DFT results

r2SCAN+SOC run on Sc2IrCu in Fm-3m, neutral Sc vacancy, 32-atom cell, from the pure elements finished: formation energy = 3.31 eV
optB88-vdW run on monoclinic Al3Ru6NbTi2 in C2/m, neutral Ti-on-Ru antisite defect (next to 4 Al, 1 Nb and 3 Ti), 24-atom supercell, referenced to the pure elements (remark: doubtful: it includes the strain energy of another functional's geometry) finished: formation energy = 0.94 eV
WC run on monoclinic Zn3AsBr2I in Pm, neutral Br vacancy (3-fold site), 28-atom supercell, referenced to the pure elements (remark: doubtful: it includes the strain energy of another functional's geometry) finished: formation energy = 3.71 eV
r2SCAN+rVV10 run on orthorhombic Zn4CoZr in Pmma, neutral Co vacancy, 24-atom supercell, referenced to the pure elements finished: formation energy = -0.07 eV